Computed values

When rhombohedral potassium hexafluoroiridate(V) (KIrF6) (space group R-3m) is calculated with DFT-HSE06, the volume is 16 Å³ per atom.
When cubic Al1 Ir1 Mg1 Zr1 (space group F-43m) is calculated with DFT (LDA), the volume is 16 Å³ per atom.